First-principles data

Y2Pt in Pnma, crystal structure from r2SCAN, cell edges b, a, c in order of increasing length
functional: LAK + Boltzmann transport with a constant mean free path
remark: not checked against measurements
transverse orbital magnetoresistance Δρ/ρ (averaged over three axes, with field times mean free path at 100 T nm): 2.6 %
transverse orbital magnetoresistance Δρ/ρ (averaged over three axes, with field times mean free path at 1000 T nm): 53 %
longitudinal orbital magnetoresistance Δρ/ρ (averaged over three axes, with field times mean free path at 100 T nm): 0.93 %
longitudinal orbital magnetoresistance Δρ/ρ (averaged over three axes, with field times mean free path at 1000 T nm): 15 %

TiGeSb in P4/nmm, r2SCAN-optimized geometry
functional: r2SCAN + Boltzmann transport with a constant mean free path
remark: not checked against measurements
transverse orbital magnetoresistance Δρ/ρ (averaged over three axes, with field times mean free path at 100 T nm): 1.1 %
transverse orbital magnetoresistance Δρ/ρ (averaged over three axes, with field times mean free path at 1000 T nm): 37 %
longitudinal orbital magnetoresistance Δρ/ρ (averaged over three axes, with field times mean free path at 100 T nm): 0.50 %
longitudinal orbital magnetoresistance Δρ/ρ (averaged over three axes, with field times mean free path at 1000 T nm): 14 %

damiaoite (PtIn2), r2SCAN-optimized geometry
functional: HSE06 + Boltzmann transport with a constant mean free path
remark: not checked against measurements
transverse orbital magnetoresistance Δρ/ρ (averaged over three axes, with field times mean free path at 100 T nm): 0.44 %
transverse orbital magnetoresistance Δρ/ρ (averaged over three axes, with field times mean free path at 1000 T nm): 17 %
longitudinal orbital magnetoresistance Δρ/ρ (averaged over three axes, with field times mean free path at 100 T nm): 0.23 %
longitudinal orbital magnetoresistance Δρ/ρ (averaged over three axes, with field times mean free path at 1000 T nm): 10 %

FeB-type HfSi in Pnma, r2SCAN structure, axes b < c < a
functional: HSE06 + Boltzmann transport with a constant mean free path
remark: not checked against measurements
transverse orbital magnetoresistance Δρ/ρ (averaged over three axes, with field times mean free path at 100 T nm): 4.6 %
transverse orbital magnetoresistance Δρ/ρ (averaged over three axes, with field times mean free path at 1000 T nm): 140 %
longitudinal orbital magnetoresistance Δρ/ρ (averaged over three axes, with field times mean free path at 100 T nm): 2.1 %
longitudinal orbital magnetoresistance Δρ/ρ (averaged over three axes, with field times mean free path at 1000 T nm): 39 %

hexagonal ZrP in P63/mmc, r2SCAN structure
functional: r2SCAN + Boltzmann transport with a constant mean free path
remark: not checked against measurements
transverse orbital magnetoresistance Δρ/ρ (averaged over three axes, with field times mean free path at 100 T nm): 3.7 %
transverse orbital magnetoresistance Δρ/ρ (averaged over three axes, with field times mean free path at 1000 T nm): 93 %
longitudinal orbital magnetoresistance Δρ/ρ (averaged over three axes, with field times mean free path at 100 T nm): 2.0 %
longitudinal orbital magnetoresistance Δρ/ρ (averaged over three axes, with field times mean free path at 1000 T nm): 33 %

Ru3Al2B2 in Cmmm, relaxed using the r2SCAN functional, c the shortest axis and b the longest
functional: LAK + Boltzmann transport with a constant mean free path
remark: not checked against measurements
transverse orbital magnetoresistance Δρ/ρ (averaged over three axes, with field times mean free path at 100 T nm): 0.87 %
transverse orbital magnetoresistance Δρ/ρ (averaged over three axes, with field times mean free path at 1000 T nm): 34 %
longitudinal orbital magnetoresistance Δρ/ρ (averaged over three axes, with field times mean free path at 100 T nm): 0.26 %
longitudinal orbital magnetoresistance Δρ/ρ (averaged over three axes, with field times mean free path at 1000 T nm): 6.7 %

L21 YAg2In, r2SCAN-optimized geometry
functional: r2SCAN + Boltzmann transport with a constant mean free path
remark: not checked against measurements
transverse orbital magnetoresistance Δρ/ρ (averaged over three axes, with field times mean free path at 100 T nm): 1.7 %
transverse orbital magnetoresistance Δρ/ρ (averaged over three axes, with field times mean free path at 1000 T nm): 54 %
longitudinal orbital magnetoresistance Δρ/ρ (averaged over three axes, with field times mean free path at 100 T nm): 1.0 %
longitudinal orbital magnetoresistance Δρ/ρ (averaged over three axes, with field times mean free path at 1000 T nm): 16 %

L12 Zr3Al, r2SCAN-optimized geometry
functional: r2SCAN + Boltzmann transport with a constant mean free path
remark: not checked against measurements
transverse orbital magnetoresistance Δρ/ρ (averaged over three axes, with field times mean free path at 100 T nm): 1.5 %
transverse orbital magnetoresistance Δρ/ρ (averaged over three axes, with field times mean free path at 1000 T nm): 33 %
longitudinal orbital magnetoresistance Δρ/ρ (averaged over three axes, with field times mean free path at 100 T nm): 0.85 %
longitudinal orbital magnetoresistance Δρ/ρ (averaged over three axes, with field times mean free path at 1000 T nm): 10 %

C11b Zr2Cu, r2SCAN-optimized geometry
functional: PBEsol + Boltzmann transport with a constant mean free path
remark: not checked against measurements; the lattice has imaginary phonons at 295 K in one or more functionals
transverse orbital magnetoresistance Δρ/ρ (averaged over three axes, with field times mean free path at 100 T nm): 2.0 %
transverse orbital magnetoresistance Δρ/ρ (averaged over three axes, with field times mean free path at 1000 T nm): 45 %
longitudinal orbital magnetoresistance Δρ/ρ (averaged over three axes, with field times mean free path at 100 T nm): 1.1 %
longitudinal orbital magnetoresistance Δρ/ρ (averaged over three axes, with field times mean free path at 1000 T nm): 18 %

NiAsSe in P213, r2SCAN-optimized geometry
functional: HSE06 + Boltzmann transport with a constant mean free path
remark: not checked against measurements
transverse orbital magnetoresistance Δρ/ρ (averaged over three axes, with field times mean free path at 100 T nm): 1.0 %
transverse orbital magnetoresistance Δρ/ρ (averaged over three axes, with field times mean free path at 1000 T nm): 40 %
longitudinal orbital magnetoresistance Δρ/ρ (averaged over three axes, with field times mean free path at 100 T nm): 0.66 %
longitudinal orbital magnetoresistance Δρ/ρ (averaged over three axes, with field times mean free path at 1000 T nm): 27 %

NiAs-type IrSn, r2SCAN-optimized geometry
functional: HSE06 + Boltzmann transport with a constant mean free path
remark: not checked against measurements
transverse orbital magnetoresistance Δρ/ρ (averaged over three axes, with field times mean free path at 100 T nm): 0.95 %
transverse orbital magnetoresistance Δρ/ρ (averaged over three axes, with field times mean free path at 1000 T nm): 25 %
longitudinal orbital magnetoresistance Δρ/ρ (averaged over three axes, with field times mean free path at 100 T nm): 0.48 %
longitudinal orbital magnetoresistance Δρ/ρ (averaged over three axes, with field times mean free path at 1000 T nm): 11 %

W2B in I4/mcm, r2SCAN-optimized geometry
functional: r2SCAN + SOC + Boltzmann transport with a constant mean free path
remark: not checked against measurements; the lattice has imaginary phonons at 295 K in one or more functionals
transverse orbital magnetoresistance Δρ/ρ (averaged over three axes, with field times mean free path at 100 T nm): 1.1 %
transverse orbital magnetoresistance Δρ/ρ (averaged over three axes, with field times mean free path at 1000 T nm): 35 %
longitudinal orbital magnetoresistance Δρ/ρ (averaged over three axes, with field times mean free path at 100 T nm): 0.33 %
longitudinal orbital magnetoresistance Δρ/ρ (averaged over three axes, with field times mean free path at 1000 T nm): 11 %

L10 PtHg, r2SCAN-optimized geometry
functional: LAK + Boltzmann transport with a constant mean free path
remark: not checked against measurements
transverse orbital magnetoresistance Δρ/ρ (averaged over three axes, with field times mean free path at 100 T nm): 0.41 %
transverse orbital magnetoresistance Δρ/ρ (averaged over three axes, with field times mean free path at 1000 T nm): 15 %
longitudinal orbital magnetoresistance Δρ/ρ (averaged over three axes, with field times mean free path at 100 T nm): 0.099 %
longitudinal orbital magnetoresistance Δρ/ρ (averaged over three axes, with field times mean free path at 1000 T nm): 1.9 %

Ni2Ge in P63/mmc, r2SCAN structure
functional: r2SCAN + SOC + Boltzmann transport with a constant mean free path
remark: not checked against measurements; the lattice has imaginary phonons at 295 K in one or more functionals
transverse orbital magnetoresistance Δρ/ρ (averaged over three axes, with field times mean free path at 100 T nm): 0.83 %
transverse orbital magnetoresistance Δρ/ρ (averaged over three axes, with field times mean free path at 1000 T nm): 25 %
longitudinal orbital magnetoresistance Δρ/ρ (averaged over three axes, with field times mean free path at 100 T nm): 0.38 %
longitudinal orbital magnetoresistance Δρ/ρ (averaged over three axes, with field times mean free path at 1000 T nm): 10 %

Sr7Au3 in P63mc, r2SCAN structure
functional: PBEsol + Boltzmann transport with a constant mean free path
remark: not checked against measurements
transverse orbital magnetoresistance Δρ/ρ (averaged over three axes, with field times mean free path at 100 T nm): 4.2 %
transverse orbital magnetoresistance Δρ/ρ (averaged over three axes, with field times mean free path at 1000 T nm): 87 %
longitudinal orbital magnetoresistance Δρ/ρ (averaged over three axes, with field times mean free path at 100 T nm): 1.5 %
longitudinal orbital magnetoresistance Δρ/ρ (averaged over three axes, with field times mean free path at 1000 T nm): 21 %

BaIrP in P213, r2SCAN structure
functional: PBEsol + Boltzmann transport with a constant mean free path
remark: not checked against measurements
transverse orbital magnetoresistance Δρ/ρ (averaged over three axes, with field times mean free path at 100 T nm): 0.98 %
transverse orbital magnetoresistance Δρ/ρ (averaged over three axes, with field times mean free path at 1000 T nm): 47 %
longitudinal orbital magnetoresistance Δρ/ρ (averaged over three axes, with field times mean free path at 100 T nm): 0.46 %
longitudinal orbital magnetoresistance Δρ/ρ (averaged over three axes, with field times mean free path at 1000 T nm): 14 %

HfNiP in Pnma, crystal structure from r2SCAN, cell edges b, a, c in order of increasing length
functional: r2SCAN + Boltzmann transport with a constant mean free path
remark: not checked against measurements
transverse orbital magnetoresistance Δρ/ρ (averaged over three axes, with field times mean free path at 100 T nm): 2.3 %
transverse orbital magnetoresistance Δρ/ρ (averaged over three axes, with field times mean free path at 1000 T nm): 52 %
longitudinal orbital magnetoresistance Δρ/ρ (averaged over three axes, with field times mean free path at 100 T nm): 1.4 %
longitudinal orbital magnetoresistance Δρ/ρ (averaged over three axes, with field times mean free path at 1000 T nm): 28 %

V2P in Pnma, r2SCAN structure, axes b < a < c
functional: PBEsol + Boltzmann transport with a constant mean free path
remark: not checked against measurements
transverse orbital magnetoresistance Δρ/ρ (averaged over three axes, with field times mean free path at 100 T nm): 2.4 %
transverse orbital magnetoresistance Δρ/ρ (averaged over three axes, with field times mean free path at 1000 T nm): 51 %
longitudinal orbital magnetoresistance Δρ/ρ (averaged over three axes, with field times mean free path at 100 T nm): 1.2 %
longitudinal orbital magnetoresistance Δρ/ρ (averaged over three axes, with field times mean free path at 1000 T nm): 23 %

LaNi2Sn2 in P4/nmm, r2SCAN-optimized geometry
functional: r2SCAN + SOC + Boltzmann transport with a constant mean free path
remark: not checked against measurements
transverse orbital magnetoresistance Δρ/ρ (averaged over three axes, with field times mean free path at 100 T nm): 2.3 %
transverse orbital magnetoresistance Δρ/ρ (averaged over three axes, with field times mean free path at 1000 T nm): 51 %
longitudinal orbital magnetoresistance Δρ/ρ (averaged over three axes, with field times mean free path at 100 T nm): 0.76 %
longitudinal orbital magnetoresistance Δρ/ρ (averaged over three axes, with field times mean free path at 1000 T nm): 11 %

NbTe4 in P4/mcc, r2SCAN-optimized geometry
functional: r2SCAN + Boltzmann transport with a constant mean free path
remark: not checked against measurements; without dispersion, so weakly bound layers or chains may lie too far apart
transverse orbital magnetoresistance Δρ/ρ (averaged over three axes, with field times mean free path at 100 T nm): 1.5 %
transverse orbital magnetoresistance Δρ/ρ (averaged over three axes, with field times mean free path at 1000 T nm): 37 %
longitudinal orbital magnetoresistance Δρ/ρ (averaged over three axes, with field times mean free path at 100 T nm): 0.82 %
longitudinal orbital magnetoresistance Δρ/ρ (averaged over three axes, with field times mean free path at 1000 T nm): 24 %

LiMgPdSb in F-43m, r2SCAN-optimized geometry
functional: HSE06 + Boltzmann transport with a constant mean free path
remark: not checked against measurements; the lattice has imaginary phonons at 295 K in one or more functionals
transverse orbital magnetoresistance Δρ/ρ (averaged over three axes, with field times mean free path at 100 T nm): 3.4 %
transverse orbital magnetoresistance Δρ/ρ (averaged over three axes, with field times mean free path at 1000 T nm): 120 %
longitudinal orbital magnetoresistance Δρ/ρ (averaged over three axes, with field times mean free path at 100 T nm): 2.7 %
longitudinal orbital magnetoresistance Δρ/ρ (averaged over three axes, with field times mean free path at 1000 T nm): 33 %

PdTeI in P42/mmc, r2SCAN-optimized geometry
functional: LAK + Boltzmann transport with a constant mean free path
remark: not checked against measurements; without dispersion, so weakly bound layers or chains may lie too far apart
transverse orbital magnetoresistance Δρ/ρ (averaged over three axes, with field times mean free path at 100 T nm): 1.1 %
transverse orbital magnetoresistance Δρ/ρ (averaged over three axes, with field times mean free path at 1000 T nm): 42 %
longitudinal orbital magnetoresistance Δρ/ρ (averaged over three axes, with field times mean free path at 100 T nm): 0.78 %
longitudinal orbital magnetoresistance Δρ/ρ (averaged over three axes, with field times mean free path at 1000 T nm): 15 %

HfSb in P213, r2SCAN-optimized geometry
functional: HSE06 + Boltzmann transport with a constant mean free path
remark: not checked against measurements
transverse orbital magnetoresistance Δρ/ρ (averaged over three axes, with field times mean free path at 100 T nm): 0.79 %
transverse orbital magnetoresistance Δρ/ρ (averaged over three axes, with field times mean free path at 1000 T nm): 26 %
longitudinal orbital magnetoresistance Δρ/ρ (averaged over three axes, with field times mean free path at 100 T nm): 0.21 %
longitudinal orbital magnetoresistance Δρ/ρ (averaged over three axes, with field times mean free path at 1000 T nm): 5.3 %

Zr2Ni3Si4 in Cmce, structure optimized with r2SCAN, axes chosen so that b > c > a
functional: PBEsol + Boltzmann transport with a constant mean free path
remark: not checked against measurements
transverse orbital magnetoresistance Δρ/ρ (averaged over three axes, with field times mean free path at 100 T nm): 2.0 %
transverse orbital magnetoresistance Δρ/ρ (averaged over three axes, with field times mean free path at 1000 T nm): 53 %
longitudinal orbital magnetoresistance Δρ/ρ (averaged over three axes, with field times mean free path at 100 T nm): 0.81 %
longitudinal orbital magnetoresistance Δρ/ρ (averaged over three axes, with field times mean free path at 1000 T nm): 18 %

La3Os in Pnma, relaxed using the r2SCAN functional, c the shortest axis and b the longest
functional: r2SCAN + SOC + Boltzmann transport with a constant mean free path
remark: not checked against measurements
transverse orbital magnetoresistance Δρ/ρ (averaged over three axes, with field times mean free path at 100 T nm): 5.8 %
transverse orbital magnetoresistance Δρ/ρ (averaged over three axes, with field times mean free path at 1000 T nm): 120 %
longitudinal orbital magnetoresistance Δρ/ρ (averaged over three axes, with field times mean free path at 100 T nm): 2.0 %
longitudinal orbital magnetoresistance Δρ/ρ (averaged over three axes, with field times mean free path at 1000 T nm): 26 %

Sc3MgRu2 in P4/mmm, r2SCAN-optimized geometry
functional: r2SCAN + Boltzmann transport with a constant mean free path
remark: not checked against measurements
transverse orbital magnetoresistance Δρ/ρ (averaged over three axes, with field times mean free path at 100 T nm): 1.6 %
transverse orbital magnetoresistance Δρ/ρ (averaged over three axes, with field times mean free path at 1000 T nm): 31 %
longitudinal orbital magnetoresistance Δρ/ρ (averaged over three axes, with field times mean free path at 100 T nm): 0.28 %
longitudinal orbital magnetoresistance Δρ/ρ (averaged over three axes, with field times mean free path at 1000 T nm): 5.2 %

RbBi2 in Fd-3m, r2SCAN structure
functional: LAK + Boltzmann transport with a constant mean free path
remark: not checked against measurements; without dispersion, so weakly bound layers or chains may lie too far apart
transverse orbital magnetoresistance Δρ/ρ (averaged over three axes, with field times mean free path at 100 T nm): 3.7 %
transverse orbital magnetoresistance Δρ/ρ (averaged over three axes, with field times mean free path at 1000 T nm): 81 %
longitudinal orbital magnetoresistance Δρ/ρ (averaged over three axes, with field times mean free path at 100 T nm): 2.5 %
longitudinal orbital magnetoresistance Δρ/ρ (averaged over three axes, with field times mean free path at 1000 T nm): 46 %

W3CoB3 in Cmcm, r2SCAN-optimized geometry with lattice parameters a < b < c
functional: PBEsol + Boltzmann transport with a constant mean free path
remark: not checked against measurements
transverse orbital magnetoresistance Δρ/ρ (averaged over three axes, with field times mean free path at 100 T nm): 4.3 %
transverse orbital magnetoresistance Δρ/ρ (averaged over three axes, with field times mean free path at 1000 T nm): 93 %
longitudinal orbital magnetoresistance Δρ/ρ (averaged over three axes, with field times mean free path at 100 T nm): 2.2 %
longitudinal orbital magnetoresistance Δρ/ρ (averaged over three axes, with field times mean free path at 1000 T nm): 31 %

Y3Cu4Si4 in Immm, r2SCAN-optimized geometry with lattice parameters a < b < c
functional: r2SCAN + Boltzmann transport with a constant mean free path
remark: not checked against measurements
transverse orbital magnetoresistance Δρ/ρ (averaged over three axes, with field times mean free path at 100 T nm): 1.3 %
transverse orbital magnetoresistance Δρ/ρ (averaged over three axes, with field times mean free path at 1000 T nm): 36 %
longitudinal orbital magnetoresistance Δρ/ρ (averaged over three axes, with field times mean free path at 100 T nm): 0.49 %
longitudinal orbital magnetoresistance Δρ/ρ (averaged over three axes, with field times mean free path at 1000 T nm): 9.6 %

Ir6Sn5B2 in P-62m, r2SCAN-optimized geometry
functional: PBEsol + Boltzmann transport with a constant mean free path
remark: not checked against measurements
transverse orbital magnetoresistance Δρ/ρ (averaged over three axes, with field times mean free path at 100 T nm): 3.4 %
transverse orbital magnetoresistance Δρ/ρ (averaged over three axes, with field times mean free path at 1000 T nm): 98 %
longitudinal orbital magnetoresistance Δρ/ρ (averaged over three axes, with field times mean free path at 100 T nm): 1.9 %
longitudinal orbital magnetoresistance Δρ/ρ (averaged over three axes, with field times mean free path at 1000 T nm): 31 %

SrPd2Sb2 in P4/nmm, r2SCAN-optimized geometry
functional: r2SCAN + Boltzmann transport with a constant mean free path
remark: not checked against measurements
transverse orbital magnetoresistance Δρ/ρ (averaged over three axes, with field times mean free path at 100 T nm): 3.2 %
transverse orbital magnetoresistance Δρ/ρ (averaged over three axes, with field times mean free path at 1000 T nm): 63 %
longitudinal orbital magnetoresistance Δρ/ρ (averaged over three axes, with field times mean free path at 100 T nm): 1.4 %
longitudinal orbital magnetoresistance Δρ/ρ (averaged over three axes, with field times mean free path at 1000 T nm): 16 %

B2 YIn in Pm-3m, r2SCAN-optimized geometry
functional: r2SCAN + SOC + Boltzmann transport with a constant mean free path
remark: not checked against measurements
transverse orbital magnetoresistance Δρ/ρ (averaged over three axes, with field times mean free path at 100 T nm): 0.75 %
transverse orbital magnetoresistance Δρ/ρ (averaged over three axes, with field times mean free path at 1000 T nm): 49 %
longitudinal orbital magnetoresistance Δρ/ρ (averaged over three axes, with field times mean free path at 100 T nm): 0.14 %
longitudinal orbital magnetoresistance Δρ/ρ (averaged over three axes, with field times mean free path at 1000 T nm): 4.2 %